DFT results

formula, space group, case, functional, lattice parameter a [Å], unit-cell edge length c [Å], mean distance between the dopant and its 3 nearest neighbours [Å], change in average atomic volume [%]
GeSb2Te4 (GST-124), "R3m, #160", "In replacing Ge, site fraction 1/4", rev-vdW-DF2, 4.292, 41.34, 2.965, 0.832